Computed values

| Formula | Space group | System | Theory | Result |
|---|---|---|---|---|
| Ti5HfC5 | C2/m | (0 1 0) surface, Ti5HfC5 termination above Ti5HfC5 | DFT-r2SCAN | surface energy γ 1.72 J/m2 |
| Cd0.125Zn0.875GeP2 | I-42d | randomly mixed alloy | DFT-r2SCAN | energy of mixing 5.1 meV atom⁻¹; interaction parameter Ω 0.188 eV per shared site; density 4.23 g cm⁻³; (V − V_Vegard)/V_Vegard 0.0 % |